Simulation summary

HSE gives the (1 1 0) surface of orthorhombic BaMgF4 (barium magnesium fluoride) in Cmcm, orthorhombic (top layer F, then Ba, from the bulk band edges) a conduction band minimum below the vacuum level of -1.0 eV.
HSE gives the (01-15) surface of Sr2Ca(PO4)2 in R-3m (ending in O over 2 O, from the bulk band edges) a conduction band minimum below the vacuum level of 0.3 eV.
r²SCAN predicts that the (102) surface of Ba2TmCu3O6 in P4/mmm (ending in O over Cu (out of CuO), O and Ba, from the bulk band edges) (remark: 4f levels left out) has a conduction band minimum below the vacuum level of 3.8 eV.
HSE predicts that the (0 0 1) surface of monoclinic SrAg2GeF8 in P2/m, monoclinic (top layer half a plane of Ag, then F, from the bulk band edges) has a conduction band minimum below the vacuum level of 2.5 eV.
r²SCAN predicts that the (1 1 0) surface of tetragonal Cu2GaBSe4 in I-4, tetragonal (top layer Se, then CuGa, from the bulk band edges) has a conduction band minimum below the vacuum level of 3.8 eV.
r²SCAN gives the (10-11) surface of rhombohedral ZnRhF6 (zinc rhodium fluoride) in R-3, rhombohedral (top layer half a plane of Zn, then F, from the bulk band edges) a conduction band minimum below the vacuum level of 7.8 eV.
HSE gives the (11-2) surface of La2Si3O9 in C2/m (ending in O over O and 2 O, from the bulk band edges) a conduction band minimum below the vacuum level of 1.6 eV.
HSE predicts that the (0 1 0) surface of orthorhombic YNbO2(SeO3)2 in Cmce, orthorhombic (top layer half a plane of O, then O, from the bulk band edges) has a conduction band minimum below the vacuum level of 4.0 eV.
r²SCAN gives the (10-10) surface of rhombohedral Li8TaNb7O24 (lithium tantalum niobium oxide) in R3, rhombohedral (top layer 4 O, then Li4Nb4O4, from the bulk band edges) a conduction band minimum below the vacuum level of 3.7 eV.
r2SCAN+rVV10 gives the (01-18) surface of CuPt-ordered In0.5Ga0.5As (top layer InGaAs, then As, from the bulk band edges) a conduction band minimum below the vacuum level of 4.7 eV.
HSE gives the (0 1 1) surface of triclinic Y6RuI10 (yttrium ruthenium iodide) in P-1, triclinic (top layer I, then I, I, Y, Y and Y, from the bulk band edges) a conduction band minimum below the vacuum level of 3.6 eV.
r²SCAN predicts that the (2 1 1) surface of Na4Ga3Ge3O12Br sodalite (top layer O (out of NaGaGeO2), then half a plane of Na, half a plane of O and GaGe, from the bulk band edges) has a conduction band minimum below the vacuum level of 3.8 eV.
r²SCAN gives the (0 1 0) surface of triclinic CsH3P2O6 in P-1, triclinic (top layer H (out of CsH), then half a plane of H2O2 and O, from the bulk band edges) a conduction band minimum below the vacuum level of 1.3 eV.
r2SCAN+rVV10 gives the (010) surface of OsBr4 in Pbca (ending in Br over Br and Os, from the bulk band edges) a conduction band minimum below the vacuum level of 6.0 eV.
HSE gives the (100) surface of BaZnOS in Cmcm (ending in BaZnOS over BaZnOS, from the bulk band edges) a conduction band minimum below the vacuum level of 1.6 eV.
r²SCAN gives the (110) surface of MgBeSe2 in I-42d (ending in Se over MgBe, from the bulk band edges) a conduction band minimum below the vacuum level of 3.0 eV.